crystal	space group	measured	functional	ΔEf [eV per atom]
TlTaO3	Pm-3m	-	r2SCAN	-2.38
Ca3Pt4Ga4	I-43m	-	r2SCAN	-0.92
NaGdSe2	R-3m	-	r2SCAN	-1.96
La2GaGe2	Amm2	-	LDA	-0.81
Ba2Ta2Nb3O9	P4/mmm	-	r2SCAN	-2.81
CsAgTe2	I4/mmm	-	r2SCAN	-0.60
RbClO4	Cmcm	RbClO4 (Pnma): formation enthalpy = -103.87 kcal/mol (298 K)	r2SCAN	-0.71
CaMnInO4	Imma	-	r2SCAN+U+rVV10	-2.31
Rb2PdVBr6	P4/mmm	-	r2SCAN	-1.29
URhSi	Pnma	-	r2SCAN	-0.80
calcium hafnium sulfide (CaHfS3)	Cmcm	-	rev-vdW-DF2	-1.78
Tl2AgVCl6	C2/m	-	r2SCAN+U	-1.21
CsLi4F5	I41/amd	-	r2SCAN+rVV10	-3.07
KVB2O6	Cm	-	r2SCAN	-2.52
Li2BeH4	P21/c	-	r2SCAN	-0.34
Ba2YInSe2S3	Cmc21	-	PBE	-1.72